DFT results

Compound; Case; Method; Remark; Core-level Zn 2p3/2 binding-energy shift (relative to the substrate's own line) [eV]
bare a-InGaZnO4 surface; "surface Zn atom (bonded to 3 O, and to O of the adsorbate; 1.7 Å below the adsorbate-free surface's top heavy atom) beside intact adsorbed RuO4, coverage = 0.86/nm2"; PBEsol ΔSCF on r2SCAN+rVV10 geometries; "its lab check passed, but had no case like this; one small patch, and a learned potential made the glass"; 0.57